Calculated properties

amorphous In-Ga-Zn oxide (In:Ga:Zn = 1:3:2), In atom (bonded to 5 O; 3.80 Å from the defect) at an O vacancy holding one H (charge +1; as H on metal; the missing O was bonded to 2 In, 1 Ga and 1 Zn; nearest metals Ga at 1.7 Å, In at 2.1 Å, In at 2.6 Å, Zn at 2.6 Å and Ga at 3.7 Å)
functional: HSE06 on r2SCAN geometries
remark: such values missed their lab check, which had only other elements; a learned potential made the glass; the sign means little, as η is near 1
¹¹⁵In nuclear quadrupole coupling constant (C_Q): -273 MHz

non-crystalline In–Ga–Zn oxide with [In]:[Ga]:[Zn] = 1:1:2, In atom (bonded to 6 O at 2.12 to 2.28 Å), defect-free, melt-quenched sample 2
functional: r2SCAN with semicore states
remark: such values missed their lab check, which had only other elements; a learned potential made the glass; the sign means little, as η is near 1
¹¹⁵In nuclear quadrupole coupling constant (C_Q): 150 MHz